At the r2SCAN meta-GGA level, Al7Ag3Co4 [P3m1, #156] shows a density of electronic states g(E) within roughly 0.4 eV on either side of the Fermi level of 0.420 states/eV per atom, a spin polarization near the Fermi level of -31.41 % and a largest local spin magnetic moment μ_spin of 1.624 μ_B. According to revPBE, SnIn [C2/m, #12] (remark: doubtful: it includes the strain energy of another functional's geometry) has an enthalpy of formation of 0.07 eV atom⁻¹. According to DFT-LDA, Hf [Fm-3m, #225] has a density of electronic states g(E) within roughly 0.2 eV on either side of the Fermi level of 1.441 states/eV per atom, an average Fermi velocity of 4.831 10⁵ m/s, an orientationally averaged unscreened plasma frequency of 6.695 eV and a (ρλ)_avg over directions of 5.760 10⁻¹⁶ Ω m². According to DFT (PBEsol), NiPt2CoSi4 [Pm, #6] (at a pressure of 3 GPa) has an average volume per atom of 13.1 Å^3/atom.